DFT results

HSE06 hybrid DFT run on Al2SbAs [P-4m2, no. 115], molybdenum at the aluminum position (Mo(Al)), an ordered alloy finished: nearest-neighbor Mo-As distance (charge state +1) = 2.49 angstrom, Mo displacement from the ideal lattice site, charge state +1 = 0.13 angstrom, nearest-neighbor Mo-As distance (charge state 0) = 2.52 angstrom, Mo displacement from the ideal lattice site, charge state 0 = 0.29 angstrom